First-principles data

compound; symmetry; functional; result
WGaAl4; P6322; DFT-r2SCAN; "plasma frequency 4.00 eV; rms Fermi velocity 8.33 ×10⁵ m/s; resistivity times mean free path 26.0 ×10⁻¹⁶ Ω m²; lowest plasma frequency 3.73 eV; highest plasma frequency 4.12 eV; resistivity times mean free path along best axis 24.0 ×10⁻¹⁶ Ω m²"
Sc4Mg3In; I4/mmm; DFT-r2SCAN; "plasma frequency 2.37 eV; rms Fermi velocity 2.68 ×10⁵ m/s; resistivity times mean free path 26.2 ×10⁻¹⁶ Ω m²; lowest plasma frequency 2.35 eV; highest plasma frequency 2.41 eV; resistivity times mean free path along best axis 25.1 ×10⁻¹⁶ Ω m²"
Ti6WRh5; Cmmm; DFT-r2SCAN; "plasma frequency 4.03 eV; rms Fermi velocity 3.18 ×10⁵ m/s; resistivity times mean free path 10.4 ×10⁻¹⁶ Ω m²; lowest plasma frequency 3.58 eV; highest plasma frequency 4.79 eV; resistivity times mean free path along best axis 7.61 ×10⁻¹⁶ Ω m²"
Ba3Pd4In4; I-43m; DFT-r2SCAN; "plasma frequency 2.72 eV; rms Fermi velocity 4.02 ×10⁵ m/s; resistivity times mean free path 28.8 ×10⁻¹⁶ Ω m²"
MnTiN2; Pnma; DFT-r2SCAN; "plasma frequency 3.33 eV; rms Fermi velocity 4.25 ×10⁵ m/s; resistivity times mean free path 19.6 ×10⁻¹⁶ Ω m²; lowest plasma frequency 0.63 eV; highest plasma frequency 5.29 eV; resistivity times mean free path along best axis 8.37 ×10⁻¹⁶ Ω m²"
Mg7Sn; I4/mmm; DFT-r2SCAN; "plasma frequency 6.75 eV; rms Fermi velocity 10.1 ×10⁵ m/s; resistivity times mean free path 11.4 ×10⁻¹⁶ Ω m²; lowest plasma frequency 6.38 eV; highest plasma frequency 6.92 eV; resistivity times mean free path along best axis 11.0 ×10⁻¹⁶ Ω m²"
SrLa3Al8; P3m1; DFT-r2SCAN; "plasma frequency 3.13 eV; rms Fermi velocity 3.95 ×10⁵ m/s; resistivity times mean free path 21.8 ×10⁻¹⁶ Ω m²; lowest plasma frequency 3.08 eV; highest plasma frequency 3.21 eV; resistivity times mean free path along best axis 21.1 ×10⁻¹⁶ Ω m²"
ordered Zr0.5Ti0.5Zn; P4/mmm; DFT-r2SCAN; "plasma frequency 1.77 eV; rms Fermi velocity 3.45 ×10⁵ m/s; resistivity times mean free path 55.7 ×10⁻¹⁶ Ω m²; lowest plasma frequency 1.63 eV; highest plasma frequency 1.84 eV; resistivity times mean free path along best axis 52.5 ×10⁻¹⁶ Ω m²"
PbTaSe2; P-6m2; DFT-r2SCAN; "plasma frequency 4.35 eV; rms Fermi velocity 6.32 ×10⁵ m/s; resistivity times mean free path 19.9 ×10⁻¹⁶ Ω m²; lowest plasma frequency 2.52 eV; highest plasma frequency 5.02 eV; resistivity times mean free path along best axis 15.1 ×10⁻¹⁶ Ω m²"
VGaAl2; I-4m2; DFT-r2SCAN; "plasma frequency 1.07 eV; rms Fermi velocity 1.88 ×10⁵ m/s; resistivity times mean free path 92.2 ×10⁻¹⁶ Ω m²; lowest plasma frequency 0.83 eV; highest plasma frequency 1.43 eV; resistivity times mean free path along best axis 51.0 ×10⁻¹⁶ Ω m²"
Nb2RhIr5; Pbam; DFT-r2SCAN; "plasma frequency 4.84 eV; rms Fermi velocity 6.42 ×10⁵ m/s; resistivity times mean free path 14.6 ×10⁻¹⁶ Ω m²; lowest plasma frequency 4.33 eV; highest plasma frequency 5.18 eV; resistivity times mean free path along best axis 13.0 ×10⁻¹⁶ Ω m²"
BiPd2O4; P-1; DFT-r2SCAN; "plasma frequency 1.17 eV; rms Fermi velocity 1.57 ×10⁵ m/s; resistivity times mean free path 61.8 ×10⁻¹⁶ Ω m²; lowest plasma frequency 0.48 eV; highest plasma frequency 1.65 eV; resistivity times mean free path along best axis 32.8 ×10⁻¹⁶ Ω m²"
La4S3; R-3m; r2SCAN+rVV10; "plasma frequency 2.50 eV; rms Fermi velocity 3.95 ×10⁵ m/s; resistivity times mean free path 34.1 ×10⁻¹⁶ Ω m²; lowest plasma frequency 0.87 eV; highest plasma frequency 3.00 eV; resistivity times mean free path along best axis 24.1 ×10⁻¹⁶ Ω m²"
K3Mg20In14; Pm-3m; DFT-r2SCAN; "plasma frequency 2.42 eV; rms Fermi velocity 5.53 ×10⁵ m/s; resistivity times mean free path 50.4 ×10⁻¹⁶ Ω m²"
Zr3TiBi2; Immm; DFT-r2SCAN; "plasma frequency 2.23 eV; rms Fermi velocity 3.34 ×10⁵ m/s; resistivity times mean free path 35.3 ×10⁻¹⁶ Ω m²; lowest plasma frequency 2.20 eV; highest plasma frequency 2.27 eV; resistivity times mean free path along best axis 33.4 ×10⁻¹⁶ Ω m²"
TlAuBr3; Cmc21; r2SCAN+rVV10; "plasma frequency 2.88 eV; rms Fermi velocity 9.77 ×10⁵ m/s; resistivity times mean free path 57.8 ×10⁻¹⁶ Ω m²; lowest plasma frequency 0.17 eV; highest plasma frequency 4.98 eV; resistivity times mean free path along best axis 19.4 ×10⁻¹⁶ Ω m²"
Ba4GaSb; Pnma; DFT-r2SCAN; "plasma frequency 0.38 eV; rms Fermi velocity 1.87 ×10⁵ m/s; resistivity times mean free path 706 ×10⁻¹⁶ Ω m²; lowest plasma frequency 0.26 eV; highest plasma frequency 0.53 eV; resistivity times mean free path along best axis 360 ×10⁻¹⁶ Ω m²"
ScCu6Al6; Immm; DFT-r2SCAN; "plasma frequency 5.26 eV; rms Fermi velocity 7.79 ×10⁵ m/s; resistivity times mean free path 14.4 ×10⁻¹⁶ Ω m²; lowest plasma frequency 4.70 eV; highest plasma frequency 6.17 eV; resistivity times mean free path along best axis 10.5 ×10⁻¹⁶ Ω m²"
SrRhZn3; C2/m; DFT-r2SCAN; "plasma frequency 3.95 eV; rms Fermi velocity 5.22 ×10⁵ m/s; resistivity times mean free path 18.6 ×10⁻¹⁶ Ω m²; lowest plasma frequency 2.12 eV; highest plasma frequency 4.94 eV; resistivity times mean free path along best axis 13.1 ×10⁻¹⁶ Ω m²"
Mn2NiSi; F-43m; DFT-r2SCAN; "plasma frequency 3.67 eV; rms Fermi velocity 3.14 ×10⁵ m/s; resistivity times mean free path 12.8 ×10⁻¹⁶ Ω m²; spin polarisation of current -11 %"
MgZr2Pd9; P4/mmm; DFT-r2SCAN; "plasma frequency 3.64 eV; rms Fermi velocity 4.50 ×10⁵ m/s; resistivity times mean free path 19.4 ×10⁻¹⁶ Ω m²; lowest plasma frequency 2.36 eV; highest plasma frequency 4.14 eV; resistivity times mean free path along best axis 15.8 ×10⁻¹⁶ Ω m²"
Ca8Mg2Rh; C2/m; DFT-r2SCAN; "plasma frequency 2.92 eV; rms Fermi velocity 3.60 ×10⁵ m/s; resistivity times mean free path 22.4 ×10⁻¹⁶ Ω m²; lowest plasma frequency 2.67 eV; highest plasma frequency 3.22 eV; resistivity times mean free path along best axis 18.1 ×10⁻¹⁶ Ω m²"
Ti5In6; Immm; DFT-r2SCAN; "plasma frequency 1.76 eV; rms Fermi velocity 2.25 ×10⁵ m/s; resistivity times mean free path 39.4 ×10⁻¹⁶ Ω m²; lowest plasma frequency 1.41 eV; highest plasma frequency 2.18 eV; resistivity times mean free path along best axis 25.4 ×10⁻¹⁶ Ω m²"
Y3Ni19B10; C2/m; DFT-r2SCAN; "plasma frequency 2.04 eV; rms Fermi velocity 1.78 ×10⁵ m/s; resistivity times mean free path 22.6 ×10⁻¹⁶ Ω m²; lowest plasma frequency 1.85 eV; highest plasma frequency 2.18 eV; resistivity times mean free path along best axis 20.3 ×10⁻¹⁶ Ω m²"